[HSE06 ΔSCF on r2SCAN+rVV10 geometries] low-cristobalite SiO₂ (101) facet carrying trimethylsilyloxy groups at 2.4/nm² and OH at 2.4/nm², C atom (in C4F6; bonded to F and 2 C, and to Si of the surface) of reacted hexafluorobutadiene (turned into C5H3F6 (with CH3 from the slab, on Si)), 0.61 nm⁻² coverage (remark: its lab check passed, but had no case like this; one of several forms of this termination; other products may be lower): C 1s binding energy (referenced to the vacuum level of the adsorbate-free surface, calibrated to one measured line) = 292.19 eV
[PBEsol + non-self-consistent spin-orbit coupling on rescaled r2SCAN geometries] cubic Ir (iridium) in Fm-3m, free-standing (100) slab, 0.77 nm thick,, slab of 4 atomic layers, ordered Cl adlayer (6.7 atoms/nm²) on the top surface, 300 K, transport along [001] (remark: not checked against measurements): G_ball/W (ΔEF = -0.2 eV) = 13.3 G₀/nm, G_ball/W (ΔEF = -0.1 eV) = 13.5 G₀/nm, G_ball/W (ΔEF = +0.1 eV) = 13.1 G₀/nm, G_ball/W (ΔEF = +0.2 eV) = 11.6 G₀/nm
[ωB97M-V//r2SCAN+rVV10] CuI(110), reaction Cu(TMEDA)* + I* → Cu vacancy + CuI(TMEDA)(g) (TMEDA = tetramethylethylenediamine) at a top Cu atom (originally bonded to 3 I), 1.52 nm² cell (remark: not checked against measurements; includes a rearrangement of the surface; the vacancy's form may be peculiar to r2SCAN+rVV10): energy required for desorption of the etch product = 3.05 eV
[r2SCAN with HSE06 band edges] rhombohedral ZnInGaO₄ (indium gallium zinc oxide) in R3m, Hf substituting for In (remark: a further charge may be stable; this method missed its lab check): maximum stable charge state = 1 e, lowest charge state that is stable = 0.00 e
[r2SCAN+rVV10] clean m-HfO₂(001), surface O atom (bonded to 2 Hf, and to Si of the adsorbate; 0.1 Å above the adsorbate-free surface's top heavy atom) beside reacted SiH4 (split into SiH3 (on Hf and O) and H (on Hf)), 0.95 nm⁻² coverage (remark: the surface is metastable, as it has a lower form; other products may be lower): minimum O–Hf bond length = 2.09 Å, length of the longest oxygen–hafnium bond = 2.31 Å, O–Si bond length to the adsorbate = 1.64 Å
[rev-vdW-DF2] pristine Co(0001), ordered monolayer of the phosphonic acid C8H19O3P (R-PO(OH)2 → RPO3H* + ½ H2, R = octyl), 4.76 molecules per square nanometre, with 1 in the computational cell (remark: not checked against measurements; uncertain by about 0.2 μB): m_spin(coated FM slab) − m_spin(uncoated FM slab) = 0.0 μB per molecule
[ωB97X-D3(BJ)] gaseous TaCl5(NH3)⁻, doublet, anion of: amminepentachlorotantalum: center-to-ligand d_min(Ta–Cl) = 2.347 Å, maximum centre-to-ligand Ta–Cl distance = 2.424 Å, r(Ta-N) = 2.305 Å, smallest Cl–Ta–Cl bond angle = 87 degrees, ∠(Cl–Ta–Cl)_max = 167 degrees, smallest ∠(Cl–Ta–N) = 79 degrees
[RPBE//rev-vdW-DF2] the reaction RuCl4(g) + 2/3 B2H6(g) → Ru(s) + 4/3 BCl3(g) + 2 H2(g) (remark: this method missed its lab check, putting depositions too far uphill): electronic energy of reaction = -3.28 eV, ΔG at 200 °C with each gas at 1 bar = -4.32 eV, ΔG at 300 °C with each gas at 1 bar = -4.48 eV, ΔG at 400 °C with each gas at 1 bar = -4.65 eV
[transition-state theory on r2SCAN+rVV10] bare Mo(110) surface, reaction HfCl4 → HfCl3* + Cl* at a full inhibitor layer of acetic acid (bound by AcOH → C2H3O* + O* + ½ H2; 3.9 per nm²), at a gas pressure of 10 Pa, in a 1.54 nm² simulation cell (remark: not checked against measurements; an upper limit; with estimated vibrations): log10 of the site-normalized net reaction rate in s⁻¹ at 150 °C, with competing channels neglected = 4.2, log10 of the site-normalized net reaction rate in s⁻¹ at 250 °C, with competing channels neglected = 4.1, log10 of the site-normalized net reaction rate in s⁻¹ at 350 °C, with competing channels neglected = 4.1
[r²SCAN] In-Ga-Zn oxide (amorphous, 5:1:3 metal atomic ratio), O atom (bonded to 3 In and 1 Zn; 2.51 Å from the defect) at interstitial H (charge -1; as a hydroxyl; nearest metals Zn at 2.5 Å, Zn at 2.6 Å, Zn at 2.6 Å, In at 2.9 Å and In at 2.9 Å) (remark: such values missed their lab check; a learned potential made the glass; metals trap two of the electrons, and in HSE06 such forms are almost never as stable as charge +1; includes a lasting rearrangement of the glass): ¹⁷O quadrupolar coupling constant C_Q = 1.82 MHz, electric field gradient asymmetry parameter = 0.42
[r2SCAN+rVV10] BPSG with an atomic ratio B:P:Si = 3:2:14 (modeled as Si₂₈B₆P₄O₇₅), one CO molecule, at one cell's bottleneck, in a ring of 5 Si, 1 B, 1 P and 7 O atoms, centred 2.26 Å from the nearest atom of the undisturbed glass, closest contact C to B 2.58 Å, at the transition state (remark: the glass is a bond-switching model): guest harm. vib. freq. (highest, glass fixed) = 2160 cm⁻¹, 2nd highest harmonic normal-mode frequency of the gas species with the glass network fixed = 270 cm⁻¹, 3rd highest guest harmonic frequency in the frozen-host approximation = 240 cm⁻¹, 4th highest harmonic frequency of the guest (host atoms fixed) = 170 cm⁻¹, 5th highest harmonic frequency of the guest (host atoms fixed) = 140 cm⁻¹
[ωB97M(2)//PBE0-D3(BJ)] gas-phase reaction NbF4(NHMe) → NbF4 + NHMe (remark: not checked against measurements): bond dissociation enthalpy (BDE) at 298 K = 331.4 kJ mol⁻¹
[HSE06 on r2SCAN geometries] InGaZnO₄ (space group R3m) doped with 3.1×10²¹ cm⁻³ Tl on 25% of the Ga sites, Ga and Zn ordered into separate layers, periodic impurities in the neutral charge state, lattice vectors from r2SCAN before doping, SOC off (remark: this method missed its lab check): theoretical change in the gap between the host-like VBM and CBM on doping = -0.366 eV
[scalar-relativistic Hartree-Fock] an isolated pair of neutral Ne and Zr atoms, lowest electronic state found, head-on collision, by centre-of-mass energy (remark: not checked against measurements): apsis of the collision at 1 eV = 2.109 Å, apsis of the collision at 3 eV = 1.804 Å, apsis of the collision at 10 eV = 1.490 Å, apsis of the collision at 30 eV = 1.211 Å, apsis of the collision at 100 eV = 0.906 Å, apsis of the collision at 300 eV = 0.682 Å
[LAK on r2SCAN geometries] In-Ga-Zn oxide (amorphous, 2:1:1 metal atomic ratio), Ga atom (bonded to 4 O; 3.79 Å from the defect) at interstitial H (charge -1; as a hydroxyl; nearest metals In at 2.5 Å, Zn at 2.6 Å, Ga at 2.6 Å, In at 2.6 Å and In at 3.0 Å) (remark: such values missed their lab check; a learned potential made the glass; it may ionize in a larger cell; metals trap two of the electrons, and in HSE06 such forms are almost never as stable as charge +1; includes a lasting rearrangement of the glass): ⁷¹Ga C_Q = 7.7 MHz
[r²SCAN] In-Ga-Zn oxide (amorphous, 1:1:4 metal atomic ratio), O atom (bonded to 4 Zn; 3.61 Å from the defect) (the higher in coupling of 2 such) at interstitial H (charge +1; as a hydroxyl; nearest metals Zn at 2.3 Å, Zn at 2.4 Å, Zn at 2.4 Å, Zn at 2.6 Å and Zn at 2.7 Å) (remark: such values missed their lab check; a learned potential made the glass; includes a lasting rearrangement of the glass): ¹⁷O quadrupolar coupling constant C_Q = 2.15 MHz, electric field gradient asymmetry parameter = 0.71
[transition-state theory on optB88-vdW//r2SCAN+rVV10] non-crystalline Al₂O₃ with 7.2 surface OH groups per square nanometer, reaction O-H* + Ru(PhEt)(Et-chd) → O-Ru(PhEt)(Et-chd·H)* (Ru(PhEt)(Et-chd) = (1-ethyl-1,4-cyclohexadiene)(ethylbenzene)ruthenium), at a gas pressure of 10 Pa, in a 1.11 nm² simulation cell (remark: r2SCAN+rVV10 missed its lab check on sticking probabilities; a lower path may exist; crowded by its periodic images; one patch of a glass that a learned potential made; the product can fall back, so it assumes a further step that takes 1 s; the slab has a lower form): log10 of the site-normalized net reaction rate in s⁻¹ at 150 °C, with competing channels neglected = -12.2, log10 of the site-normalized net reaction rate in s⁻¹ at 250 °C, with competing channels neglected = -12.0, log10 of the site-normalized net reaction rate in s⁻¹ at 350 °C, with competing channels neglected = -12.7, log10 of the site-normalized net reaction rate in s⁻¹ at 450 °C, with competing channels neglected = -13.2
[HSE06 (partly with r2SCAN force constants) + T-matrix and Boltzmann transport] zinc-blende GeSi in F-43m, Nb on Ge's site, ordered model, charge -1, 2 unpaired electrons, no free-carrier scattering, 1e20 defects/cm³ (remark: the same calculation in r2SCAN missed its lab check on dopants that give free carriers; leaves out scattering by the defect's spin or reorientation; from a small supercell, whose images affect the defect strongly; the real, disordered material conducts heat much less well): mean phonon relaxation rate due to defect scattering at 0.5 THz = 0.037 ns⁻¹, mean phonon relaxation rate due to defect scattering at 1 THz = 0.63 ns⁻¹, mean phonon relaxation rate due to defect scattering at 1.5 THz = 4.0 ns⁻¹, mean phonon relaxation rate due to defect scattering at 2 THz = 25 ns⁻¹, mean phonon relaxation rate due to defect scattering at 3 THz = 140 ns⁻¹, mean phonon relaxation rate due to defect scattering at 4 THz = 75 ns⁻¹
[r²SCAN] β-Si3N4 in P63/m, Tc on Si's site, in its lowest form at each charge (remark: the supercell may bias an open shell's anisotropy; not checked against measurements): slope of the defect formation energy versus biaxial strain in the (001) plane (tensile positive) for charge state 0 = -134 meV/%, dE_f/dε for uniaxial stress ∥ [100] (ε > 0 in tension, q = 0, min. over orientations) = -91 meV/%, highest slope of formation energy vs. tensile strain among defect orientations, uniaxial stress along [100], charge 0 = 7 meV/%
[rev-vdW-DF2] the reaction Ru(CH2C(CH)CH2)(CO)3* → Ru(CO)3* + CH2C(CH)CH2* on Ru/Si-terminated CsCl-type RuSi(110) (remark: this method puts whole depositions too far uphill): reaction energy with each species adsorbed separately = -0.07 eV
[ωB97M-V//ωB97X-D3(BJ)] gas-phase unimolecular decomposition of the InHCl₂ cation to InHCl + Cl⁺ (remark: not checked against measurements): energy of dissociation at 0 K = 6.41 eV
[CCSD(T)//ωB97X-D3(BJ)] gas-phase dissociation Ti(NH2)2(NMe2) → Ti(NH2)(NMe2) + NH2 (remark: not checked against measurements; a structure keeps a stray imaginary mode): ΔE_diss(0 K) = 4.26 eV
[scalar-relativistic PBE0] pair of neutral C and S atoms in vacuum, lowest electronic state found, head-on collision, vs. center-of-mass energy (remark: not checked against measurements; the basis may hold a barely bound electron too tightly): apsis of the collision at 3000 eV = 0.1728 Å
[DLPNO-CCSD(T)/CBS//B3LYP-D4 plus ωB97M-V/SMD solvation] splitting of the silicon model compound Si(SiH₃)₂(OH)-SiH₃ at the Si-Si bond by HCl in water, with 3 extra waters treated explicitly, 1 mol L⁻¹ preassembled etchant, direct pathway involving no adduct (remark: this method missed its lab check; the change with temperature is unreliable): log10 of the pseudo-first-order Eyring rate constant per bond in s⁻¹ at 80 °C and 1 mol/L preassociated etchant = -7.5
[r²SCAN] hexagonal OsZrGe in P-62m, cell and coordinates from the r²SCAN meta-GGA: Fermi velocity averaged over the Fermi surface = 5.30 ×10⁵ m/s
[ωB97M-V//ωB97X-D3(BJ)] gaseous GaCl(NMe2), name: chloro(dimethylamido)gallium (remark: not checked against measurements): first vertical ionization energy = 8.45 eV, adiabatic ionization potential = 7.21 eV, EA (vertical) = 1.74 eV, adiabatic electron affinity = 2.41 eV, vertical detachment energy of the anion = 2.96 eV
[B2GP-PLYP-D3(BJ)//ωB97X-D3(BJ)] gas-phase dissociative ionization e⁻ + SnMe3(OPh) → SnMe3⁺ + OPh + 2 e⁻ (remark: not checked against measurements; spin-contaminated): thermochemical threshold at 0 K = 9.46 eV
[RPBE//rev-vdW-DF2] the reaction Ta(NH)F2* + H* → Ta(NH)F* + HF* on N-terminated ε-TaN(10-11) (remark: freeing the products takes more than this barrier; only an estimate, as no saddle converged; a reactant or product has no intact minimum): ΔE‡ from the separately adsorbed reactants = 2.65 eV
[r²SCAN] hydrogen interstitial (H_i) in a-In-Ga-Zn-O with In:Ga:Zn = 1:3:2, O-In2Zn1 sites, averaged (remark: a learned potential made the glass; not checked against measurements): energy referenced to the average over O sites, charge +1 = -0.45 eV
[r²SCAN] tungsten substituting for gallium together with added hydrogen near the amorphous HfO₂/amorphous InGa₃Zn₂O₈ interface, 4.0 Å into the a-InGa₃Zn₂O₈ from interface 1 (remark: one site in one model; this method missed its lab check): O-H bond length, charge state +4 = 0.988 Å, harmonic O-H bond-stretching frequency, q = +4 = 3271 cm⁻¹, anharmonic O-H stretch vibration wavenumber, q = +4 = 2950 cm⁻¹, harmonic ν̃(O–D) for defect charge +4 = 2382 cm⁻¹, anharmonic O-D LVM wavenumber, q = +4 = 2213 cm⁻¹
[r²SCAN] polar orthorhombic (Pca21) Hf0.5Zr0.5O2, (001) film at +3% biaxial strain, one quasi-random Hf16Zr16O64 cell, uniform polarization reversal with the polar and spacer layers swapping roles (remark: the same calculation in r2SCAN+rVV10 missed its lab check; real films switch at far lower fields): intrinsic coercive field for forward switching, from the steepest slope of the energy path = 30.5 MV/cm, intrinsic coercive field from the maximum slope of the switching path, backward = 33.2 MV/cm
[PBE0-D3(BJ) on r2SCAN+rVV10 geometries] Si₂₈B₂₄N₅₄C₈H₁₀ model of amorphous SiBCN with 8 at.% hydrogen, reaction B-C + H2O → B-OH + H-C of one molecule with one B-C bond, reaction at B having 2 B–N and 1 B–C bonds, cleaving a representative 1.6 Å bond to C that is 4-fold coordinated by B at 108°, 118° and 119° to the cleaved bond (remark: the glass is a bond-switching model; this glass's gap and easiest reactions may be those of defects): theoretical band gap Eg at Γ of the pristine host (no molecule present) = 3.82 eV, theoretical zone-centre energy gap of the cell before the neighbouring molecule reacts = 3.82 eV, theoretical transition-state band gap at Γ = 3.76 eV, theoretical Γ-point band gap of the product supercell = 3.79 eV